Simulation summary

r²SCAN run on PbCdSeTe in R3m finished: hole mass (harmonic mean over directions) = 0.478 m_e
PBEsol run on Al4GeO8 in C2/m finished: hole mass (harmonic mean over directions) = 3.972 m_e, shear modulus (Hill average) = 99.66 GPa, Young's modulus (Hill average) = 252.6 GPa, Poisson's ratio (Hill average) = 0.267, longitudinal speed of sound in a polycrystal = 8.911 km/s